Computed values

Task: estimate the HSE06-D3(BJ)//r2SCAN+rVV10 with a ωB97M-V cluster correction result for the etch step (*O)Si(OH)3 + H3PO4(g) → *OH + Si(OH)3(OPO(OH)2)(g) (H3PO4 breaking the last Si-O back bond; once the site has reacted with 2 H2O) on α-cristobalite SiO2(101) surface with 4.9 single silanols/nm² (in-plane cell area of 1.63 nm²) (remark: not checked against measurements).
Answer: adsorption energy before reaction (negative if bound) -1.35 eV and reaction energy (from the separated reactants to the separated products) 0.57 eV

Task: estimate the HSE06-D3(BJ)//r2SCAN+rVV10 with a CCSD(T) cluster correction result for the etch step (*Si)3SiF + H2O(g) → (*Si)3Si(OH) + HF(g) (H2O replacing F) on (111)-oriented silicon in which every top surface atom carries one F atom (in-plane cell area of 1.15 nm²) (remark: not checked against measurements).
Answer: adsorption energy before reaction (negative if bound) -0.18 eV, reaction energy (from the separated reactants to the separated products) 0.25 eV, reaction energy (from the separated reactants to the adsorbed products, before desorption) 0.11 eV and desorption energy of the gaseous product 0.13 eV